DFT results

Calculations on BeBa<sub>2</sub>P<sub>2</sub> (Ibam) with r2SCAN yield a mean atomic volume of 26.9 Å3/atom.
Calculations on Cu<sub>2</sub>PdLa (Pmma) with r2SCAN+rVV10 yield a mean atomic volume of 17.8 Å3/atom.